- WMoO4 (P-6m2), Sb substituting for W, 1 in 4: r2SCAN+rVV10 (remark: doubtful) net spin moment of the cell 0.204 μB, largest spin moment on one atom 0.018 μB
- CuLi2O2 (Immm, no. 71), F atom occupying an O lattice site, dopant: F, 25%: WC net spin moment of the cell 1 μB, largest spin moment on one atom 0.326 μB
- Ti3SrBa2O9 (P4mm, no. 99), neutral vacancy on the O sublattice (site 5 of 6), 30-atom host supercell: vdW-DF-C09 (remark: doubtful: the moment doesn't fit the electron count, so bands are partly filled on this k-mesh) net spin moment of the cell 1.616 μB, largest spin moment on one atom 0.491 μB
- ordered Ga0.25Sc0.75N (P4/mmm, no. 123), Si atom occupying a N lattice site (next to 6 Sc), dopant: Si, 6.25%: DFT-PBEsol (remark: doubtful) net spin moment of the cell 0.002 μB, largest spin moment on one atom 0.000 μB
- Mg3SeTe2 (I-4m2, no. 119), neutral vacancy on the Mg sublattice (next to 4 Te), 30-atom host supercell: DFT-PBEsol net spin moment of the cell 2 μB, largest spin moment on one atom 0.208 μB
- PtSnS2Se2 (P3m1, no. 156), Sb atom occupying a Sn lattice site, 1 out of 4: PBE+D3(BJ) (remark: doubtful: the moment doesn't fit the electron count, so bands are partly filled on this k-mesh) net spin moment of the cell 0.555 μB, largest spin moment on one atom 0.073 μB
- Al4P2AsSb (R3m), Ge substituting for Sb, 1 in 4: DFT (LDA) (remark: doubtful: the moment doesn't fit the electron count, so bands are partly filled on this k-mesh) net spin moment of the cell 0.555 μB, largest spin moment on one atom 0.145 μB
- SnSi5C6 (R3, no. 146), Bi atom occupying a Sn lattice site, 1 out of 4: r2SCAN+D3(BJ) (remark: doubtful) net spin moment of the cell 0.926 μB
- monoclinic HfO2, N atom occupying an O lattice site (4-fold site), dopant: N, 6.25%: DFT-r2SCAN net spin moment of the cell 1 μB, largest spin moment on one atom 0.495 μB
- AlGaNP (R3m), Si substituting for P, 1 in 7: r2SCAN+D3(BJ) (remark: doubtful: the moment doesn't fit the electron count, so bands are partly filled on this k-mesh) net spin moment of the cell 0.630 μB, largest spin moment on one atom 0.091 μB
- β-Zr2N2S, As atom occupying a S lattice site, dopant: As, 12.5%: DFT-r2SCAN (remark: doubtful) net spin moment of the cell 0.438 μB, largest spin moment on one atom 0.143 μB
- ordered In0.6Al0.4As (R3m, no. 160), Hg atom occupying an In lattice site (site 2 of 3), 1 out of 12: DFT-r2SCAN (remark: doubtful: the moment doesn't fit the electron count, so bands are partly filled on this k-mesh) net spin moment of the cell 0.556 μB, largest spin moment on one atom 0.071 μB